tetragonal Rb$_{2}$TiBrCl$_{5}$ (I4mm, no. 107), +2.25% [110] uniaxial strain, lateral dimensions fixed by PET-OMat-S (machine-learned potential) → energy difference ΔE with respect to the unstrained lattice 0.709 meV/atom, uniaxial stress (tension positive) 0.317 GPa
IrO2 (P42/mnm), +1.12% shear strain between [100] and [001] by PET-OMAD-S (machine-learned potential) → energy difference ΔE with respect to the unstrained lattice 0.482 meV/atom, shear stress τ 1.294 GPa
tetragonal AgCu$_{2}$BiF$_{8}$ (I-4, no. 82), -1.2% uniaxial deformation along [110] by GGA-PBEsol → energy difference ΔE with respect to the unstrained lattice 0.697 meV/atom, uniaxial stress (tension positive) -1.241 GPa
orthorhombic Fe$_{2}$Co$_{4}$Si$_{3}$Ge (Pmm2, no. 25), +2% [001] uniaxial strain, lateral dimensions fixed by PET-OMat-S (machine-learned potential) → energy difference ΔE with respect to the unstrained lattice 4.172 meV/atom, uniaxial stress (tension positive) 5.381 GPa